DFT results

| Crystal | Space group | System | Method | Remark | Result |
|---|---|---|---|---|---|
| anti-Ruddlesden-Popper Ca4Sb2O | - | cell parameters taken from Ca4Bi2O | PET-OMAD-S (machine-learned potential) | - | VRH shear modulus G 31.90 GPa; isotropic Young's modulus in the Voigt–Reuss–Hill (VRH) scheme 77.11 GPa; elastic modulus C11 90.80 GPa; elastic modulus C12 25.92 GPa; elastic modulus C13 21.71 GPa; elastic modulus C33 78.23 GPa |
| Zn3SeTe2 | Imm2 | - | Stillinger-Weber (force field) | - | VRH shear modulus G 28.26 GPa; isotropic Young's modulus in the Voigt–Reuss–Hill (VRH) scheme 74.61 GPa; ν_VRH 0.320; polycrystalline longitudinal elastic wave velocity v_l 4.386 km s⁻¹; shear sound speed (polycrystalline) 2.257 km s⁻¹; elastic Debye temperature θ_D 252.5 K |
| Mn2Fe2PtNi3 | Amm2 | - | PET-OMat-S (machine-learned potential) | - | VRH shear modulus G 63.14 GPa; isotropic Young's modulus in the Voigt–Reuss–Hill (VRH) scheme 164.4 GPa |
| Zr3TiSe8 | Pmm2 | - | SevenNet-0 (machine-learned potential) | doubtful: it relaxed to a cell whose proportions differ from the given one's by over 8% | VRH shear modulus G 8.36 GPa; isotropic Young's modulus in the Voigt–Reuss–Hill (VRH) scheme 21.49 GPa; ν_VRH 0.285; polycrystalline longitudinal elastic wave velocity v_l 2.529 km s⁻¹; shear sound speed (polycrystalline) 1.386 km s⁻¹; elastic Debye temperature θ_D 147.6 K |
| SiGe | R-3m | - | GFN1-xTB (tight binding) | - | VRH shear modulus G 39.94 GPa; isotropic Young's modulus in the Voigt–Reuss–Hill (VRH) scheme 102.4 GPa; elastic modulus C11 136.9 GPa; elastic modulus C12 53.16 GPa; elastic modulus C13 44.94 GPa; elastic modulus C33 143.5 GPa |
| Sc2YAlN4 | Cm | - | PET-OMat-S (machine-learned potential) | - | VRH shear modulus G 113.2 GPa; isotropic Young's modulus in the Voigt–Reuss–Hill (VRH) scheme 277.1 GPa |
| LaScSi2O7 | C2 | - | SevenNet-l3i5 (machine-learned potential) | - | VRH shear modulus G 55.52 GPa; isotropic Young's modulus in the Voigt–Reuss–Hill (VRH) scheme 146.0 GPa; ν_VRH 0.315; polycrystalline longitudinal elastic wave velocity v_l 7.117 km s⁻¹; shear sound speed (polycrystalline) 3.697 km s⁻¹; elastic Debye temperature θ_D 522.8 K |
| IrPdSi2 | Pmc21 | - | PET-OMat-S (machine-learned potential) | - | VRH shear modulus G 79.95 GPa; isotropic Young's modulus in the Voigt–Reuss–Hill (VRH) scheme 208.5 GPa; ν_VRH 0.304; polycrystalline longitudinal elastic wave velocity v_l 5.332 km s⁻¹; shear sound speed (polycrystalline) 2.830 km s⁻¹; elastic Debye temperature θ_D 383.9 K |